At the WC level, CuNaS [P6_3/mmc] shows an E_f of -0.70 eV per atom. At the DFT-PBEsol level, IrNiCuAl3 [P4mm] shows a near-Fermi-level density of states (DOS, window half-width ≈ 0.4 eV) of 0.268 states/eV per atom and a max. Γ phonon freq. (computed cell) of 407.5 1/cm.